Crystal; Symmetry; System; Theory; Remark; Result
GeTi3O8; Pmmm; -; SevenNet-0 (machine-learned potential); -; formation energy -2.70 eV atom⁻¹
ScInAl4N6; Cm; -; PBE0; -; calculated smallest direct gap 4.965 eV
rhombohedral Ca1 F6 Pd1; No. 148; -2% (0001) biaxial strain; HSE06@PBE; -; calculated smallest direct gap 4.512 eV
orthorhombic Al2 B2 N3 Sb1; No. 38; -; PBE; -; DOS near EF (about ±0.2 eV) 0.187 states/eV per atom
AuAg2Sn; Pmm2; -; PET-OMAD-S (machine-learned potential); -; "arithmetic mean of the Voigt and Reuss shear moduli 9.45 GPa; aggregate Young's modulus Y (VRH) 27.46 GPa"
tetragonal Ni3 Pt2; No. 139; -; r2SCAN; -; "DOS near EF (about ±0.2 eV) 1.133 states/eV per atom; spin polarization around the Fermi energy -67.57 %; largest atomic spin magnetic moment 0.828 μB"
LaHfTaO6; P312; -; PBEsol; doubtful: it includes the strain energy of another functional's geometry; formation energy -3.37 eV atom⁻¹
Bi1 S1 Sc1 Te2; -; 2D sheet, under an in-plane biaxial strain of +2%; r2SCAN; -; "⟨dNN⟩ 2.919 Å; distance between the outermost atomic planes 6.670 Å; distance from sulfur to the closest atom in its first coordination shell 2.853 Å; maximum distance from S to its first-shell neighbors 3.055 Å"